DFT results

We ran r²SCAN+rVV10 on K1 Sb1 Se2 (space group P-1) and found that its formation energy is -0.81 eV/atom.